First-principles data

Within r2SCAN, the (100) face of HfZr2C2 [Fddd] is found to have a surface energy γ of 1.9 J m-2. The (10-1) face of La7Cu16ScO32 [C2] was studied in r2SCAN, where its surface energy γ equals 1.2 J m-2.